First-principles data

formula & case & theory & min. Si bond length (most stable DW site) [Å] & Bader atomic charge of Si in the minimum-energy configuration at the domain wall [e] & shortest bond length of Si in the energetically favored domain [Å] & q_Bader(Si) in the preferred domain [e] \\
\hline
substitutional Si_Hf defect at the (010) 180° domain wall of Pca2_1 Hf₀.₅Zr₀.₅O₂ & tetragonal motif maintained, polar layers lined up, layer-by-layer cation alternation along the c axis, 0 charge state, defect at x = 0, y = 0, z = 0 of the nonpolar parent cell, 1 defect per 53 Å² of domain wall & r2SCAN+rVV10 & 1.67 & 3.30 & 1.67 & 3.30 \\
Si_Hf–V_O pair at the 180° domain wall lying in the (010) plane of the polar o-phase (Pca2₁) of HfO₂ & Pbca-like wall with tetragonal mode reversed and polar layers in registry, q = 0, defect pair at (0, 0, 0) and (0.25, -0.25, 0.25) in the nonpolar parent cell, 3-fold coordinated O site, one pair per 53 Å² of wall & r2SCAN+rVV10 & 1.67 & 3.30 & 1.67 & 3.30 \\
Si replacing Al at the 180° (213̄0) DW in wurtzite-phase AlN & kinked IDB*, kink spacing 2½ cells, migrating by kink motion, charge state +1, one defect per 82 Å² of wall & r2SCAN+rVV10 & 1.76 & 3.16 & 1.77 & 3.15 \\